DFT results

With HSE06 on r2SCAN geometries, we obtain for an O atom (bonded to 1 In and 2 Ga; 3.25 Å from the defect) at an O vacancy (charge 0; the missing O was bonded to 1 In, 1 Ga and 1 Zn; nearest metals Ga at 1.6 Å, Zn at 1.8 Å, In at 2.5 Å, Zn at 3.2 Å and Ga at 3.3 Å) in amorphous In-Ga-Zn-O (In:Ga:Zn = 1:2:1) (remark: such values missed their lab check; a learned potential made the glass) a ¹⁷O quadrupolar coupling constant C_Q of 6.44 MHz.
With LAK on r2SCAN geometries, we obtain for an O atom (bonded to 3 In and 1 Zn at 2.02 to 2.20 Å) in amorphous In-Zn oxide (In:Zn = 5:1) (defect-free, quenched sample 4) (remark: such values missed their lab check; a learned potential made the glass) a ¹⁷O quadrupolar coupling constant C_Q of 2.33 MHz.
With LAK on r2SCAN geometries, we obtain for an O atom (bonded to 2 Ga and 1 Zn at 1.84 to 1.95 Å) in gallium zinc oxide (amorphous, 1 Ga per 1 Zn) (defect-free, quenched sample 5) (remark: such values missed their lab check; a learned potential made the glass) a ¹⁷O quadrupolar coupling constant C_Q of 6.15 MHz.
Calculations on an O atom (bonded to 3 In and 1 Zn; 2.86 Å from the defect) at an O vacancy (charge +2; the missing O was bonded to 3 In and 1 Ga; nearest metals In at 2.2 Å, In at 2.3 Å, In at 2.5 Å, Ga at 2.6 Å and Ga at 3.1 Å) in amorphous In-Ga-Zn-O (In:Ga:Zn = 2:1:3) with LAK on r2SCAN geometries (remark: such values missed their lab check; a learned potential made the glass) yield a ¹⁷O quadrupolar coupling constant C_Q of 4.20 MHz.
With LAK on r2SCAN geometries, we obtain for an O atom (bonded to 1 Ga and 3 Zn; 3.87 Å from the defect) at an O vacancy (charge +2; the missing O was bonded to 3 In; nearest metals In at 2.5 Å, In at 2.6 Å, In at 3.0 Å, Zn at 3.2 Å and Zn at 3.4 Å) in amorphous In-Ga-Zn-O (In:Ga:Zn = 3:1:2) (remark: such values missed their lab check; a learned potential made the glass; the sign means little, as η is near 1) a ¹⁷O quadrupolar coupling constant C_Q of -2.91 MHz.
With HSE06 on r2SCAN geometries, we obtain for an O atom (bonded to 1 In, 1 Ga and 1 Zn; 2.85 Å from the defect) at an O vacancy (charge 0; the missing O was bonded to 1 In, 1 Ga and 2 Zn; nearest metals Ga at 1.5 Å, Zn at 1.7 Å, Zn at 2.1 Å, In at 2.4 Å and Zn at 3.4 Å) in amorphous In-Ga-Zn-O (In:Ga:Zn = 4:2:3) (remark: such values missed their lab check; a learned potential made the glass) a ¹⁷O quadrupolar coupling constant C_Q of 6.09 MHz.
Calculations on an O atom (bonded to 3 In and 1 Zn; 3.95 Å from the defect) at interstitial H (charge -1; as a hydroxyl; nearest metals Zn at 2.3 Å, In at 2.5 Å, Ga at 2.8 Å, In at 3.0 Å and Zn at 3.2 Å) in amorphous In-Ga-Zn-O (In:Ga:Zn = 5:1:6) with r²SCAN (remark: such values missed their lab check; a learned potential made the glass; it may ionize in a larger cell; metals trap two of the electrons, and in HSE06 such forms are almost never as stable as charge +1; includes a lasting rearrangement of the glass) yield a ¹⁷O quadrupolar coupling constant C_Q of -1.62 MHz and a quadrupolar asymmetry parameter ηQ of 0.79.
Calculations on an O atom (bonded to 2 In and 1 Ga; 3.93 Å from the defect) at interstitial H (charge -1; as a hydroxyl; nearest metals In at 2.5 Å, In at 2.5 Å, In at 2.6 Å, In at 2.8 Å and Ga at 3.0 Å) in indium gallium oxide (amorphous, 1 In per 1 Ga) with HSE06 on r2SCAN geometries (remark: such values missed their lab check; a learned potential made the glass; metals trap two of the electrons, and in HSE06 such forms are almost never as stable as charge +1; includes a lasting rearrangement of the glass) yield a ¹⁷O quadrupolar coupling constant C_Q of 5.35 MHz.